First-principles data

| formula | system | theory | remark | result |
|---|---|---|---|---|
| CdTe | v_Te–In_Cd complex, charge +1, atom: Cd with 3 Te at 2.76 to 2.77 Å, 3.5 Å from the defect | HSE06 ΔSCF on r²SCAN geometries | such values missed their lab check, which had only other elements | E_B(Cd 3d) − E_B(Cd 3d, perfect crystal) 0.73 eV |
| GaN | v_N–Cd_Ga complex, charge +2, atom: Cd with 3 N at 2.14 Å, part of the defect | HSE06 ΔSCF on r²SCAN geometries | such values missed their lab check, which had only other elements | Cd 3d BE shift referenced to the cadmium-on-gallium defect with charge -1 2.16 eV |